DFT results

3C-carborundum, C-site Rh (Rh_C), N_defect = 1e20 cm^-3, charge state +1, free-carrier scattering omitted by r²SCAN + T-matrix and Boltzmann transport (remark: this method missed its lab check on dopants that give free carriers; the defect's scattering is probably a little low; may not be converged in the phonon mesh) -> lattice thermal conductivity at 200 K 260 W/(m K), lattice thermal conductivity at 400 K 169 W/(m K), lattice thermal conductivity at 600 K 126 W/(m K)
alpha-gallium sesquioxide, Ga-site Zr (Zr_Ga), +1 charge state, 1 × 10²⁰ defects per cm³, excluding scattering by free carriers, isotropic average by r²SCAN + T-matrix and Boltzmann transport (remark: this method missed its lab check on dopants that give free carriers; the defect's scattering is probably a little low) -> lattice thermal conductivity at 200 K 24.8 W/(m K), lattice thermal conductivity at 400 K 11.1 W/(m K), lattice thermal conductivity at 600 K 7.27 W/(m K)